Simulation summary

Compound & Symmetry & System & Method & Remark & Maximum spin magnetic moment on a single atom [μ_B] \\
\hline
Sr$_3$Fe$_2$SnO$_9$ & P-3, trigonal & - & HISS & - & 3.767 \\
CsInVCl$_6$ & P312, trigonal & (11-20) surface, 13.0 Å thick layer & DFT-r2SCAN & not the ground state & 2.572 \\
Sr$_2$AuSb & Fm-3m, cubic & neutral Au vacancy, periodic cell with 32 atoms & DFT-r2SCAN & - & 0.051 \\
KMnVF$_6$ & P312, trigonal & (11-20) surface, 10.9 Å thick layer & DFT-r2SCAN & - & 4.400 \\